At the PBEsol ΔSCF on r2SCAN+rVV10 geometries level, an N atom (in C6H18HfN3; bonded to 2 C and Hf; one of 3 alike) of the adsorbed product of the step N-H* + Hf(NMe2)4 → N-Hf(NMe2)3* + HNMe2 on β-Si$_{3}$N$_{4}$(10$\bar{1}$0) (4.5 NH$_{2}$/nm², 4.5 NH/nm²) (adsorbed at an areal density of 0.76/nm²) (remark: its lab check passed, but had no case like this; the product may have lower forms) shows a N 1s binding energy (referenced to the vacuum level of the adsorbate-free surface, calibrated to one measured line) of 401.69 eV and a N 1s relative binding energy (substrate line set to zero) of 0.22 eV. At the r2SCAN+rVV10 level, N2 adsorbed on bare Rh(111) (coverage 1.01 per nm², intact) shows a q$_{ads}$ (Bader, net) of -0.18 e and a change in surface work function due to the adsorbate of 0.01 eV.